Calculated properties

1. PtIrNi2Al4 [Pmm2, orthorhombic]: GGA-PBEsol lowest zone-center optical phonon frequency (negative if imaginary) 34.62 cm-1, electron-phonon coupling strength λ 0.304, electronic mean free path at T = 300 K 15.26 nm
2. TiV2C [Cmcm, orthorhombic]: PET-OMat-S (machine-learned potential) lowest zone-center optical phonon frequency (negative if imaginary) 181.4 cm-1